Relaxed structures from a DFT study of an O vacancy near the interface of orthorhombic HfO2(100) on amorphous SiO2

They can include metastable forms and reference structures, such as a clean host or a free molecule. Learned potentials proposed many of the starting structures, and made any amorphous part.

A periodic cell (Hf100O347Si74, charge +1, net moment 1 μB), relaxed in HSE06:
521
Lattice="11.312 11.2991 0 -11.2096 11.2991 0 0 0 25.829" pbc="T T T"
O -1.623 7.96 -0.002
O -0.102 10.224 0.027
O -1.557 19.274 0.021
O 6.777 12.355 0.122
O 2.932 17.321 0.127
O -0.025 21.518 0.057
O 2.862 6.005 0.172
O 4.93 7.64 0.216
O -6.318 7.656 0.221
O -4.496 12.385 0.159
O 0.326 6.749 0.327
O 7.234 8.835 0.255
O -4.018 8.854 0.288
O -1.938 13.212 0.295
O 9.329 13.178 0.272
O 0.406 18.072 0.318
O -8.797 10.934 0.41
O 2.44 10.912 0.375
O -6.351 15.44 0.438
O 4.936 15.448 0.42
Hf -2.19 4.093 0.944
Hf 1.078 4.943 0.948
Hf -8.801 13.14 0.942
Hf 2.451 13.127 0.947
Hf -2.124 15.418 0.948
Hf 1.154 16.268 0.961
Hf -7.708 9.297 1.1
Hf 3.539 9.285 1.072
Hf -0.015 8.569 1.173
Hf 6.81 10.675 1.249
Hf 0.047 19.866 1.202
Hf 4.614 5.876 1.284
Hf -4.457 10.696 1.27
Hf 5.939 14.078 1.335
Hf 4.666 17.178 1.272
Hf -3.068 7.37 1.402
Hf -0.788 11.905 1.427
Hf 10.478 11.901 1.439
Hf -5.329 14.091 1.363
Hf -3.015 18.676 1.397
O -2.506 10.708 1.76
O 8.761 10.697 1.753
O -6.989 12.9 1.805
O 4.278 12.898 1.783
O -0.334 15.005 1.847
O -0.403 3.684 1.855
O -4.713 6.184 1.88
O 1.843 8.421 1.893
O -4.659 17.482 1.879
O 1.911 19.73 1.906
O 2.013 3.391 2.432
O -5.944 10.056 2.42
O 5.315 10.051 2.392
O 0.989 12.383 2.447
O -3.533 14.62 2.423
O 7.718 14.611 2.411
O 2.068 14.678 2.441
O 0.943 1.09 2.477
O -1.372 7.895 2.547
O -2.411 5.579 2.579
O -7.103 7.871 2.646
O 4.145 7.878 2.638
O -2.353 16.889 2.571
O 3.249 16.859 2.632
O -1.326 19.201 2.558
O 3.229 5.561 2.671
O -0.268 10.181 2.664
O -4.746 12.314 2.726
O 6.521 12.306 2.713
O -0.215 21.488 2.691
O 0.771 17.426 2.942
O 0.721 6.103 2.951
O -3.778 8.624 2.999
O 7.478 8.637 2.983
O 3.016 10.679 3.015
O -5.91 15.277 3.049
O 5.343 15.285 3.029
O -1.493 1.612 3.123
O -8.244 10.676 3.058
O -1.439 12.919 3.108
Hf 0.261 2.827 3.614
Hf -4.236 5.085 3.634
Hf 2.409 7.285 3.599
Hf -6.616 11.809 3.612
Hf 4.646 11.803 3.587
Hf 0.314 14.129 3.602
Hf -4.176 16.387 3.634
Hf 2.47 18.596 3.61
Hf -2.023 9.648 3.702
Hf 9.237 9.652 3.71
Hf 5.629 8.554 3.947
Hf 3.421 4.046 4.012
Hf -1.001 6.263 4.009
Hf -5.627 8.554 3.966
Hf -10.005 10.835 3.998
Hf 1.259 10.822 3.967
Hf -3.283 13.099 4.008
Hf 7.972 13.093 4.017
Hf 3.473 15.347 3.995
Hf -0.944 17.575 4.008
O -0.963 4.207 4.533
O -5.458 6.493 4.481
O 5.807 6.495 4.48
O 1.253 8.739 4.507
O -3.19 11.047 4.531
O 8.068 11.048 4.532
O -7.731 13.252 4.492
O 3.54 13.255 4.46
O -0.903 15.517 4.517
O 1.299 20.047 4.508
O -1.73 8.062 5.045
O -6.219 10.313 5.034
O 5.046 10.309 5.007
O 0.563 12.572 5.014
O -3.93 14.846 5.05
O 7.329 14.843 5.05
O -1.674 19.369 5.044
O 0.503 1.287 5.076
O 2.738 5.795 5.114
O 2.798 17.093 5.1
O 1.665 3.53 5.203
O -2.828 5.792 5.205
O -7.337 8.05 5.241
O 3.93 8.041 5.238
O -0.587 10.324 5.242
O 1.723 14.828 5.21
O -2.775 17.099 5.194
O -5.054 12.583 5.299
O 6.206 12.584 5.306
O -0.535 21.633 5.28
O 0.163 6.495 5.728
O -4.342 8.783 5.689
O 6.924 8.79 5.67
O 2.453 11.034 5.71
O -2.076 13.31 5.749
O -6.55 15.541 5.721
O 4.707 15.54 5.713
O 0.225 17.806 5.721
O -8.828 11.043 5.754
O 9.171 13.298 5.78
Hf 4.559 6.312 6.248
Hf 0.066 8.581 6.249
Hf -2.2 4.056 6.278
Hf -4.435 10.84 6.265
Hf 6.824 10.839 6.263
Hf -8.921 13.091 6.285
Hf 2.34 13.08 6.251
Hf -2.135 15.359 6.264
Hf 4.606 17.614 6.252
Hf 0.132 19.89 6.263
Hf 1.353 5.098 6.635
Hf -3.176 7.383 6.583
Hf -7.64 9.636 6.613
Hf 3.625 9.624 6.592
Hf -0.889 11.909 6.592
Hf 10.371 11.911 6.641
Hf -5.362 14.152 6.637
Hf 5.875 14.158 6.64
Hf 1.41 16.406 6.639
Hf -3.127 18.698 6.565
O -4.866 6.19 7.105
O 1.903 8.495 7.135
O -4.814 17.517 7.111
O 1.972 19.784 7.116
O -0.375 3.941 7.185
O -2.618 10.765 7.162
O 8.641 10.77 7.174
O -7.095 13.033 7.198
O 4.155 13.026 7.178
O -0.313 15.26 7.166
O -1.398 7.907 7.633
O 5.381 10.186 7.623
O 0.878 12.421 7.582
O -1.352 19.227 7.614
O 0.829 1.136 7.708
O 3.148 5.622 7.671
O -5.879 10.202 7.653
O -3.592 14.72 7.695
O 7.646 14.712 7.708
O 3.196 16.931 7.674
O -2.521 5.648 7.831
O -6.987 7.935 7.83
O 4.246 7.929 7.845
O -0.265 10.153 7.798
O -2.466 16.957 7.797
O 1.992 3.362 7.86
O -4.705 12.441 7.927
O 6.539 12.433 7.945
O 2.029 14.668 7.908
O -0.2 21.477 7.862
O -3.766 8.511 8.326
O 7.499 8.523 8.323
O 0.819 17.548 8.332
O 0.768 6.204 8.353
O -8.222 10.765 8.398
O 3.051 10.762 8.353
O -1.466 13.027 8.401
O -5.939 15.239 8.398
O 5.281 15.226 8.414
O -1.539 1.717 8.463
Hf 2.564 18.695 8.84
Hf 0.164 2.851 8.923
Hf -4.357 5.191 8.885
Hf 2.489 7.379 8.861
Hf -2.074 9.671 8.854
Hf 9.205 9.676 8.864
Hf -6.48 11.91 8.926
Hf 4.749 11.921 8.915
Hf 0.233 14.148 8.914
Hf -4.275 16.499 8.881
Hf 1.209 10.756 9.133
Hf -1.049 17.661 9.127
Hf 3.448 4.033 9.244
Hf -1.089 6.354 9.182
Hf 5.674 8.64 9.256
Hf -5.587 8.663 9.275
Hf -10.053 10.837 9.262
Hf -3.301 13.212 9.311
Hf 7.903 13.22 9.323
Hf 3.459 15.311 9.322
O 1.305 20.058 9.641
O 5.65 6.548 9.677
O -5.598 6.568 9.673
O 1.216 8.708 9.662
O -1.024 4.291 9.833
O -0.924 15.619 9.8
O -3.018 11.21 9.92
O -7.696 13.251 9.95
O 8.276 11.216 9.957
O 3.559 13.233 9.971
O 0.653 12.486 10.098
O 2.743 5.77 10.218
O -1.69 8.088 10.216
O -6.119 10.421 10.25
O 5.101 10.396 10.197
O 2.755 17.104 10.231
O -1.629 19.39 10.176
O -0.604 10.305 10.329
O 0.51 1.275 10.387
O 1.591 3.529 10.415
O -2.901 5.935 10.397
O -3.914 15.006 10.368
O 7.275 14.996 10.388
O -2.828 17.262 10.37
O -0.529 21.577 10.432
O 3.853 8.123 10.55
O -7.399 8.17 10.496
O -5.05 12.748 10.558
O 6.175 12.726 10.578
O 1.645 14.796 10.601
O -4.268 8.915 10.929
O 6.946 8.907 10.925
O 0.042 6.466 11.036
O -6.58 15.56 11.029
O 4.65 15.595 11.039
O 0.071 17.806 10.992
O 2.264 10.797 11.108
O -8.973 10.892 11.131
O -2.102 13.497 11.122
O 9.063 13.505 11.186
Hf 4.456 6.338 11.425
Hf 0.096 8.593 11.412
Hf 4.471 17.7 11.409
Hf 0.228 19.804 11.361
Hf -2.309 4.255 11.485
Hf 2.203 12.824 11.486
Hf -8.933 12.969 11.492
Hf -2.188 15.582 11.462
Hf -4.508 10.931 11.612
Hf 6.573 10.908 11.645
Hf -1.233 11.709 11.635
Hf 9.785 11.682 11.596
Hf 1.272 5.046 11.709
Hf -3.08 7.53 11.827
Hf 1.301 16.497 11.835
Hf -2.979 18.908 11.827
O -4.924 6.368 12.138
Hf -5.234 14.339 12.058
Hf 5.888 14.344 12.087
O -4.823 17.647 12.123
O 1.748 8.218 12.338
Hf 3.289 9.411 12.294
Hf -7.873 9.559 12.305
O 1.883 19.624 12.318
O -0.463 3.973 12.446
O -2.779 11.003 12.533
O -0.407 15.272 12.504
O 8.275 10.971 12.551
O 0.347 12.781 12.602
O -1.34 19.936 12.743
O 2.826 5.879 12.768
O 3.023 17.149 12.798
O 2.179 3.264 12.891
O -1.413 8.145 12.866
O -0.288 10.274 12.897
O -7.602 12.299 12.876
O -2.374 17.2 12.946
O -2.538 5.771 13.021
O 3.434 12.33 12.989
O -6.684 7.767 13.117
O -6.001 10.357 13.06
O 5.075 10.36 13.061
O -5.002 12.559 13.066
O 6.038 12.562 13.088
O -3.638 15.151 13.147
O 4.595 7.634 13.182
O 10.784 11.023 13.208
O 7.425 15.109 13.219
O 1.916 14.634 13.271
Si 0.321 14.164 13.414
Si -5.216 7.245 13.543
Si 6.108 7.186 13.546
O -3.996 8.246 13.533
O 7.265 8.264 13.514
O -6.485 14.709 13.562
O 4.553 14.768 13.566
Si -6.304 11.825 13.742
O 0.808 17.194 13.708
Si 4.754 11.818 13.776
O 0.752 5.446 13.97
Si -0.968 9.266 13.981
Si -0.944 20.984 13.979
Si -0.335 4.169 14.083
Si -3.573 5.158 14.149
Si -3.315 16.49 14.097
Si 3.237 3.387 14.157
O 2.731 9.745 14.2
O -8.476 9.946 14.171
Si 2.297 5.975 14.327
Si 2.268 17.5 14.277
Si 3.192 14.888 14.381
O 0.121 2.711 14.623
O -4.91 6.015 14.584
O -4.672 17.288 14.586
O 0.352 20.309 14.661
O 0.276 8.66 14.801
O -0.239 13.951 14.861
O 3.007 4.748 15.04
O -2.081 9.621 15.096
O 9.114 9.725 15.116
O 2.905 16.28 15.141
O 2.473 18.83 15.135
Si 1.904 20.355 15.129
O 2.401 7.295 15.191
Si 1.845 8.834 15.165
O -8.299 13.559 15.286
O -6.332 12.004 15.362
O 4.757 11.999 15.396
O -2.426 16.318 15.424
O 2.913 13.748 15.494
O -2.781 5.036 15.554
O -10.798 11.676 15.942
Si -0.072 1.9 16.017
O 0.438 11.594 15.994
Si -0.206 13.053 16.204
Si -7.093 13.143 16.276
O -1.662 1.854 16.353
O -1.83 7.368 16.429
Si 4.151 13.183 16.36
O -1.695 18.716 16.372
O -6.205 14.499 16.472
O 5.159 14.459 16.532
Si -2.083 8.969 16.594
O -1.753 12.847 16.612
Si -2.051 20.295 16.572
Si -1.943 5.795 16.731
O 1.783 9.446 16.676
O -9.508 9.596 16.676
Si -1.788 17.135 16.683
O -0.518 5.018 16.888
Si 0.593 10.435 17.14
O -0.405 16.382 17.074
Si 0.575 21.853 17.127
O 0.693 2.759 17.161
O -3.763 14.425 17.228
O 0.569 13.946 17.301
O 7.582 14.337 17.348
O -0.824 21.036 17.346
O 7.733 9.144 17.383
O -3.503 9.195 17.381
O -0.831 9.661 17.374
Si 8.873 13.486 17.73
Si -5.222 14.929 17.675
O -7.552 12.716 17.782
Si -2.59 13.515 17.82
Si 6.132 14.867 17.76
O 3.714 12.755 17.863
Si -0.133 3.864 18.002
O -2.632 16.949 18.028
Si -0.179 15.139 18.103
O -5.16 16.501 18.088
O -2.563 5.565 18.185
O 6.208 16.441 18.156
O 0.992 11.224 18.495
O -10.523 11.42 18.486
O 8.426 12.153 18.504
O -1.424 3.091 18.618
O -1.559 14.46 18.646
O -3.262 12.342 18.689
Si 7.013 8.934 18.848
Si -4.178 8.939 18.858
Si -3.918 17.148 18.945
Si -3.897 5.823 19.033
O -5.698 14.091 18.97
O 5.396 9.048 19.139
O 5.632 14.041 19.051
O 0.725 4.445 19.202
O -3.929 7.404 19.24
O -5.786 9.072 19.154
O 7.267 7.412 19.283
Si -6.996 13.179 19.256
Si 4.302 13.171 19.331
O 0.711 15.587 19.347
O 1.343 18.152 19.646
O 1.271 6.966 19.676
O 7.685 10.014 19.842
O -3.44 9.968 19.862
Si 0.337 10.967 19.948
Si -2.779 11.435 19.929
O -1.195 11.367 19.895
Si 8.52 11.387 19.92
O 0.73 20.654 19.889
Si 0.372 22.206 19.964
O 4.731 11.836 20.101
O -6.543 11.874 20.071
O 0.462 9.393 20.176
Si 1.188 5.484 20.316
O 10.031 11.054 20.278
O -7.958 13.99 20.302
O -8.138 8.643 20.406
O 3.033 8.794 20.415
O 3.371 13.986 20.39
O -3.778 16.378 20.351
Si 1.205 16.708 20.363
O -3.781 5.123 20.471
Si 1.624 19.496 20.502
Si 1.513 8.273 20.599
Si -6.542 8.788 20.58
Si 4.645 8.797 20.576
O 2.654 5.133 20.859
O 2.665 16.391 20.939
O -10.183 11.708 21.124
O 1.029 11.812 21.119
O 7.988 12.356 21.081
O -6.133 15.61 21.191
O 5.135 15.713 21.203
O 5.119 7.436 21.318
O -5.986 7.465 21.331
O -3.165 12.18 21.282
Si 3.548 3.907 21.369
Si 3.635 15.225 21.432
O 0.207 5.51 21.61
Si -4.631 15.923 21.64
O 0.218 16.829 21.643
O 5.065 9.916 21.673
O -6.195 9.952 21.653
Si -6.525 11.52 21.654
Si 4.736 11.482 21.683
Si 6.628 15.96 21.724
O 1.05 19.272 22.007
O 1.074 7.916 22.118
O -3.939 14.588 22.206
O 3.317 11.75 22.347
O 7.252 14.6 22.296
O -7.928 11.778 22.353
Si -3.951 12.996 22.39
Si 7.293 13 22.359
Si -9.505 11.948 22.55
Si 1.748 11.992 22.538
O -5.453 12.418 22.458
O 5.817 12.364 22.491
Si 0.452 6.581 22.809
O -4.73 17.08 22.772
Si 0.482 17.955 22.783
O -4.77 5.795 22.877
Si 5.433 7.017 22.853
Si -5.779 7.063 22.885
O 3.314 3.666 22.962
O 3.455 14.982 23.03
O 1.463 13.463 23.148
O 1.366 2.112 23.151
O 4.073 6.669 23.64
O 1.234 10.906 23.638
O 4.134 18.06 23.612
O -0.914 6.711 23.656
O 6.146 8.211 23.713
O -5.074 8.262 23.739
O -9.986 10.866 23.669
O 8.148 12.691 23.712
O -0.862 18.074 23.663
O -3.143 12.729 23.77
O 1.665 17.587 23.803
O 1.604 6.174 23.851
Si 2.494 2.847 24.097
Si 2.586 14.159 24.126
Si 2.808 6.932 24.645
Si 2.872 18.291 24.63
O -7.893 13.057 24.943
O 3.376 13.041 24.957
O 2.635 8.458 25.147
Si -1.124 6.41 25.249
Si -5.385 8.697 25.241
Si 5.859 8.67 25.215
Si -10.094 11.059 25.25
Si 1.14 11.069 25.223
Si 7.968 13.195 25.217
Si -1.054 17.735 25.25
O 2.706 19.804 25.168
Si -3.31 13.232 25.262
O 1.862 3.571 25.467
O -0.633 4.764 25.51
O 1.941 14.875 25.492
O -0.561 16.092 25.512
O -6.056 10.115 25.641
O 5.191 10.09 25.613
O -3.798 14.728 25.63
O 7.477 14.69 25.596
O 0.597 1.222 25.773
O -2.664 5.871 25.811
O 0.636 12.531 25.756
O -2.6 17.187 25.801
